- HfScSe5Y in #12: r2SCAN+rVV10 computed least direct gap 1.28 eV
- Cs2Fe2HfO11P2 in #146: HSE06 computed least direct gap 1.93 eV, density 4.23 g/cm³, energy above competing phases 110 meV/atom
- B2O2S in #80: HSE06 computed least direct gap 6.13 eV
- Al3Ga4H4K8MnO20 in #1: HSE06 computed least direct gap 1.90 eV, computed band gap with spin-orbit coupling 1.86 eV
- HfLa3O12SrY3 in #1: HSE06 computed least direct gap 6.12 eV, computed band gap with spin-orbit coupling 6.10 eV
- Os2TaIn in Fm-3m: HSE06 computed least direct gap 1.01 eV
- BiIn3Te6 in P-31m: r2SCAN+rVV10 computed least direct gap 0.84 eV
- TiReO4 in C2/m: HSE06 computed least direct gap 1.76 eV
- ordered Sc0.5Ga0.5N in #156: HSE06 computed least direct gap 3.71 eV, computed band gap with spin-orbit coupling 3.70 eV
- FSbSr2 in #166: r2SCAN computed least direct gap 1.74 eV
- O5Pb3Ti in #4: HSE06 computed least direct gap 3.79 eV
- AsO5Sb in #15, treated as non-magnetic: r2SCAN+rVV10 computed least direct gap 2.93 eV